DFT results

## cubic CaPbSn2O6 (space group Fm-3m)
GGA-PBEsol results
energy difference ΔE with respect to the P4/mmm phase: 3.51 meV atom⁻¹

## rhombohedral CrCo (space group R-3m)
MEAM (force field) results
energy difference ΔE with respect to the P4/mmm phase: -23.42 meV atom⁻¹

## hexagonal LaSb (space group P63/mmc)
HSE results
remark: doubtful: it includes the strain energy of another functional's geometry
energy difference ΔE with respect to the P4/mmm phase: -179.6 meV atom⁻¹

## Pb2STe (space group C2/m)
r²SCAN+rVV10 results
remark: doubtful: it includes the strain energy of another functional's geometry
energy difference ΔE with respect to the P4/mmm phase: -54.56 meV atom⁻¹

## rhombohedral ThPb (space group R-3m)
r²SCAN results
energy difference ΔE with respect to the P4/mmm phase: 121.1 meV atom⁻¹

## tetragonal Sc5In3 (space group I4/mmm)
r²SCAN results
remark: doubtful: it includes the strain energy of another functional's geometry
energy difference ΔE with respect to the P4/mmm phase: -6.42 meV atom⁻¹